Calculated properties

Q: What does RPBE//r2SCAN+rVV10 give for the reaction H2S(g) → S(surface) + H2(g) on initially bare Al(110), after adsorbing 6.7 S per nm² (0.90 nm² cell) (remark: r2SCAN+rVV10 missed its lab check; a rebuilt layer, which a real surface needn't reach)?
A: The mean ΔE_rxn from zero up to this coverage is -1.47 eV.